DFT results

- Mg<sub>3</sub>O<sub>2</sub>S (Immm): r2SCAN+rVV10 density ρ 3.06 g/cm³, formation energy ΔE<sub>cp</sub> relative to the most competing phases 83 meV per atom, crystal binding energy relative to isolated atoms 4.87 eV atom⁻¹
- MgSi<sub>5</sub> (Cmcm): PBEsol net magnetization 0.00 μB per atom
- YAl<sub>2</sub>N<sub>3</sub> (Cmc2<sub>1</sub>): r2SCAN K<sub>0</sub> 176 GPa
- KCuTe (P63/mmc): HSE06 theoretical band gap E<sub>g</sub> 1.65 eV